Calculated properties

tricarbonyl(1,3-cyclohexadiene)ruthenium adsorbed on Ru(0001), with a quarter layer of O in hcp hollows (2×2), coverage 0.99 per nm², intact / vdW-DF2 (remark: not checked against measurements) / adsorption energy (negative if bound): -0.82 eV
gas-phase dissociative ionization e⁻ + AlEt2 → AlEt⁺ + C2H5 + 2 e⁻ / r2SCAN-D4//ωB97X-D3(BJ) (remark: not checked against measurements) / thermochemical onset at 0 K: 9.01 eV
fluorosilicate glass (SiOF) with 7% F (modelled as Si36F8O68), one N2 molecule, at one cell's lowest site, centred 3.04 Å from the nearest atom of the undisturbed glass, closest contact N to F 3.05 Å, at rest / r2SCAN+rVV10 (remark: the glass is a bond-switching model) / highest harmonic frequency of the guest (host atoms fixed): 2490 1/cm / 2nd largest harmonic wavenumber of the guest species with the host immobilized: 110 1/cm / ω_harm of the guest (3rd highest mode, fixed host): 100 1/cm / harmonic wavenumber ν̃ of the 4th highest guest mode in a rigid glass matrix: 70 1/cm / harmonic wavenumber ν̃ of the 5th highest guest mode in a rigid glass matrix: 30 1/cm
gas-phase dissociative ionization e⁻ + Si(NEt2)2 → Si(NEt2)⁺ + NEt2 + 2 e⁻ / B2GP-PLYP-D3(BJ)//ωB97X-D3(BJ) (remark: not checked against measurements) / thermochemical onset at 0 K: 9.51 eV
amorphous In-Ga oxide (In:Ga = 2:1), In atom (bonded to 6 O; 3.97 Å from the defect) at interstitial H (charge +1; as a hydroxyl; nearest metals Ga at 2.4 Å, In at 2.7 Å, Ga at 2.8 Å, Ga at 3.0 Å and In at 3.2 Å) / r²SCAN (remark: not checked against measurements; a learned potential made the glass; without the cell's charged background, about 0.2 eV higher per unit of positive charge; with the core hole its sign may differ) / initial-state In 1s core-level shift (CLS) from the mean In binding energy in the defect-free film: 0.10 eV / initial-state indium 1s core-electron binding energy minus that of the same atom without the defect: -0.04 eV
fluorine interstitial in melt-quenched amorphous InGaZnO₄ (3 K/ps), site where it relaxes to a fluoride ion in charge state -1, F coordinated to two Zn atoms at 1.97 and 2.06 Å, E_F at the CBM, relative to ½F₂ / HSE06 (relaxed in HSE06) (remark: a learned potential made the glass; not checked against measurements; one site in one model) / formation energy of the defect in the -1 charge state: -3.14 eV
Si, H interstitial defect, total magnetic moment 0 μB for q = +1 and 1 μB for q = 0 / DD-r2SCAN (remark: one charge is never the lowest (negative U); such values missed their lab check) / vertical transition energy for radiative electron capture, initial charge state +1: 0.23 eV / vertical absorption energy for exciting an electron from the defect at charge 0 to the conduction band: 0.32 eV / vertical optical emission energy, defect to valence band, charge 0 before capture: 0.83 eV / vertical excitation energy from the VBM to the defect level, initial charge state +1: 0.92 eV
α-Al₂O₃(0001) (hydroxylated, bridging OH: 15.3 nm⁻²), band of the O-H stretch of hydrogen-bonded OH bonded to two Al (the lower in wavenumber of 2 such; one mode per cell) at the reacting site after the step O-H* + O-MoF5* → (O)2MoF4* + HF (earlier: MoF6 binds at O-H and loses F as HF), cell covering 1.4 square nanometres / GGA-PBEsol (remark: not checked against measurements; the product may have lower forms) / absolute IR intensity A per cell (E-field perpendicular to the surface): 58 km/mol